PBE0-D3(BJ)//ωB97X-D3(BJ) run on the gas-phase dissociative electron attachment e⁻ + NbCl4(NEtMe) → NbCl3(NEtMe)⁻ + Cl (remark: not checked against measurements) finished: thermodynamic threshold (T = 0 K) = 1.44 eV
DFT-HSE06 run on Mg on Hf's site near the interface of monoclinic HfO2(001) on amorphous SiO2, m-HfO2, 1.2 Å from interface 2, 7×O coordination (remark: one site in one model) finished: net magnetic moment (spin only) in charge state -2 = 0.00 Bohr magnetons, nearest-neighbor distance of the Mg atom, to O, charge state -2 = 1.958 Å, q_IAO(Mg), charge state -2 = 1.66 e
ωB97X-D3(BJ) run on the reactant complex of the gas-phase ligand exchange Ru(acac)2(CO)2 + BH3 → RuH(acac)(CO)2 + BH2OC(CH3)(CHC(CH3)(O)), singlet; acac: acetylacetonate finished: relative entropy at 298 K and 1 bar (vs. separated reactants) = -154.8 J/(mol K), q_Hirshfeld (first reactant fragment) = 0.39 e
DFT-HSE06 run on an O vacancy with added F near the interface of HfO2/SiO2 on Si(001), 0.1 Å into the amorphous SiO2 from interface 1, the upper (001) face of Si against SiO2 (remark: one site in one model; this method missed its lab check) finished: defect level (+1/-1) above EV of silicon = 0.90 eV